crystal  system  theory  remark  reaction energy before product desorption, relative to the separated reactants [eV]  ΔEr for non-interacting reactants going to non-interacting products [eV]
OH-terminated amorphous SiO2 (4.1 OH nm⁻²)  reaction [C8H18O3P]* + Mo(CO)6 → [C8H18O3P]Mo(CO)5* + CO at a full inhibitor layer of octylphosphonic acid (bound by OctPO3H2 + OH* → PC8H18O3* + H2O; 4.1 per nm²), lateral cell area: 1.45 nm²  r²SCAN+rVV10  not checked against measurements; one patch of a glass that a learned potential made; the slab has a lower form  2.64  2.32